Simulation summary

| crystal | functional | remark | result |
|---|---|---|---|
| Si-for-S substitution in a freestanding 2H-phase WS₂ monolayer | r2SCAN+rVV10 | - | equilibrium charge state at midgap -1 e |
| Ta on Mo's site in free-standing monolayer MoSSe (Janus 2H) | r2SCAN+rVV10 | - | equilibrium charge state at midgap -1 e |
| free-standing 2H-phase WSe₂ monolayer with one Se atom replaced by CH₂ | HSE | - | equilibrium charge state at midgap 0.00 e; only thermodynamically stable charge state 0.00 e |
| H_S point defect in suspended monolayer 1T-PtS₂ | dielectric-dependent range-separated hybrid r2SCAN | - | equilibrium charge state at midgap 0.00 e; highest accessible stable charge state q 1 e; lower end of the range of stable charges -1 e |
| Zr-for-Mo substitution in a freestanding 2H-phase MoSe₂ monolayer | rev-vdW-DF2 | - | equilibrium charge state at midgap -1 e |
| isolated fluorine adatom on an unsupported 2H-MoS₂ monolayer | r2SCAN+rVV10 | - | equilibrium charge state at midgap 0.00 e |
| OH on P's site in free-standing monolayer phosphorene | HSE | - | equilibrium charge state at midgap 0.00 e; only thermodynamically stable charge state 0.00 e |
| I substituting for N in free-standing single-layer h-BN | HSE | a further charge may be stable | equilibrium charge state at midgap 0.00 e; highest accessible stable charge state q 1 e; lower end of the range of stable charges -1 e |
| N on S's site in free-standing monolayer GeS (puckered) | rev-vdW-DF2 | - | equilibrium charge state at midgap -1 e |
| Rh_Pt point defect in suspended monolayer 1T-PtSe₂ | HSE | - | equilibrium charge state at midgap -1 e; highest accessible stable charge state q 0.00 e; lower end of the range of stable charges -1 e |
| Mg on Sn's site in free-standing monolayer 1T-SnSe2 | dielectric-dependent range-separated hybrid r2SCAN | a further charge may be stable | equilibrium charge state at midgap 0.00 e; highest accessible stable charge state q 2 e; lower end of the range of stable charges -2 e |
| Cl substituting for Se in free-standing monolayer GaSe | r2SCAN+rVV10 | - | equilibrium charge state at midgap 1 e |
| Sb substituting for In in free-standing monolayer InSe | dielectric-dependent range-separated hybrid r2SCAN | - | equilibrium charge state at midgap 0.00 e; highest accessible stable charge state q 2 e; lower end of the range of stable charges -1 e |
| free-standing single layer of 1T-SnS₂ with one adsorbed carbon atom | dielectric-dependent range-separated hybrid r2SCAN | a further charge may be stable | equilibrium charge state at midgap 1 e; highest accessible stable charge state q 2 e; lower end of the range of stable charges -1 e |
| Zr on Se's site in free-standing monolayer 1T-ZrSe2 | HSE | a further charge may be stable | equilibrium charge state at midgap 2 e; highest accessible stable charge state q 2 e; lower end of the range of stable charges 0.00 e |
| Re_Hf point defect in suspended monolayer 1T-HfSe₂ | HSE | - | equilibrium charge state at midgap 0.00 e; highest accessible stable charge state q 0.00 e; lower end of the range of stable charges -1 e |
| Ru_Hf point defect in suspended monolayer 1T-HfS₂ | rev-vdW-DF2 | - | equilibrium charge state at midgap -1 e |
| one W adatom on the Se-terminated face of free-standing Janus WSSe monolayer (2H phase) | HSE | - | equilibrium charge state at midgap 0.00 e; highest accessible stable charge state q 1 e; lower end of the range of stable charges 0.00 e |
| S substituting for Ga in free-standing monolayer GaS | r2SCAN+rVV10 | a further charge may be stable | equilibrium charge state at midgap -1 e |
| Ta-for-Mo substitution in a freestanding 2H-phase MoTe₂ monolayer | r2SCAN+rVV10 | - | equilibrium charge state at midgap -1 e |